Computed values

crystal	system	theory	remark	core-level Br 3d5/2 binding energy (from the Fermi level, calibrated to one measured line) [eV]
(2×2)-O_hcp/Ru(0001) at θ_O = 0.25	Br atom (bonded to H, and to Ru of the surface; donating an H bond to O) of intact adsorbed HBr, areal coverage of 0.99 per square nanometer	RPBE ΔSCF on r2SCAN+rVV10 geometries	at best metastable, as a reacted form is lower	70.54